DFT results

Hf2Li4MoO12W (C2) / DFT (PBE) / density: 5.648 g/cm³ / mean distance to the nearest neighbour: 1.971 Å / lattice constant a: 10.54 Å / lattice constant b: 9.796 Å / lattice constant c: 5.110 Å / β of the conventional cell: 107.2 °
OSSn (P213), F replacing O, sublattice concentration 1/16 / TPSS (remark: doubtful: it includes the strain energy of another functional's geometry) / substitution energy: -0.76 eV
AgCu2Pt (Pmm2), Mn replacing Cu (next to 2 Ag, 6 Cu and 4 Pt), with 12.5% manganese / DFT (PBEsol) / density of states within about 0.4 eV of the Fermi level: 0.370 states/eV per atom / spin polarisation near the Fermi level: 7.92 % / net spin moment of the cell: 4.229 μB / largest spin moment on one atom: 3.639 μB
Ga2SeTe (P-6m2), Si replacing Ga (next to 1 Ga and 3 Te), sublattice concentration 1/16 / PBE+D3(BJ) / lattice constant a: 3.935 Å / lattice constant c: 16.26 Å / mean distance from the doped site to its 4 nearest neighbours: 2.551 Å / change in volume per atom: -0.832 %